Calculated properties

According to rev-vdW-DF2, the inward-diffusion transition state of S at the Si-terminated tetragonal WSi2(112) surface (1.2 S atoms/nm², between its most stable site up to 2.15 Å deep and that 2.15 to 4.3 Å deep) (remark: the saddle leads to a state with a displaced host atom) has a maximum displacement of the host atoms of 2.28 angstrom and a host strain energy E_strain of 5.38 eV.
At the rev-vdW-DF2 level, subsurface H interstitial at the Si-terminated PtSi(011) surface (axes b < a < c, the most weakly bound atom of an adsorbed layer of 10.1 H atoms/nm² (8 per cell), with the others left on the surface, most stable site up to 2.37 Å deep) shows a largest H-induced displacement of a host atom (all H atoms in the cell combined) of 0.57 angstrom and a host-lattice strain energy per cell due to all H atoms of 0.92 eV.
At the rev-vdW-DF2 level, the transition state for diffusion of O into the Mo/Si-terminated tetragonal MoSi2(110) surface (the most weakly bound atom of an adsorbed layer of 9.3 O atoms/nm² (5 per cell), with the others left on the surface, between its most stable site up to 2.15 Å deep and that 2.15 to 4.3 Å deep) (remark: the saddle leads to a state with a displaced host atom) shows a largest O-induced displacement of a host atom (all O atoms in the cell combined) of 1.32 angstrom and a host-lattice strain energy per cell due to all O atoms of 3.76 eV.
At the rev-vdW-DF2 level, interstitial hydrogen just below the molybdenum (111) surface (1.9 H atoms/nm², most stable site up to 2.15 Å deep) shows a maximum displacement of the host atoms of 0.17 angstrom and a host strain energy E_strain of 0.19 eV.
According to rev-vdW-DF2, interstitial oxygen just below the ruthenium (10-11) surface (the most weakly bound atom of an adsorbed layer of 15.1 O atoms/nm² (10 per cell), with the others left on the surface, most stable site 2.15 to 4.3 Å deep) has a largest O-induced displacement of a host atom (all O atoms in the cell combined) of 0.39 angstrom and a host-lattice strain energy per cell due to all O atoms of 2.97 eV.
At the rev-vdW-DF2 level, atomic P on the Si/Ti-terminated C54-TiSi2(131) surface (axes a < b < c, 1.4 P atoms/nm², most stable site) shows a maximum displacement of the host atoms of 0.15 angstrom and a host strain energy E_strain of 0.17 eV.
At the rev-vdW-DF2 level, the transition state for diffusion of H into the stepped Rh(211) surface (the most weakly bound atom of an adsorbed layer of 9.9 H atoms/nm² (7 per cell), with the others left on the surface, between its most stable site up to 2.15 Å deep and that 2.15 to 4.3 Å deep) shows a largest H-induced displacement of a host atom (all H atoms in the cell combined) of 0.14 angstrom and a host-lattice strain energy per cell due to all H atoms of 0.40 eV.
At the rev-vdW-DF2 level, the O in-diffusion saddle point for the mixed Ni–Si termination of NiSi(010) (axes b < a < c, the most weakly bound atom of an adsorbed layer of 5.2 O atoms/nm² (3 per cell), with the others left on the surface, between its most stable site on the surface and that up to 2.15 Å deep) shows a largest O-induced displacement of a host atom (all O atoms in the cell combined) of 1.22 angstrom and a host-lattice strain energy per cell due to all O atoms of 1.98 eV.